Simulation summary

compound, symmetry, theory, theoretical G₀W₀ quasiparticle gap (excitonic effects neglected) [eV]
LaCO, "C2/m, #12", "G0W0 from r2SCAN, before the exciton", 5.12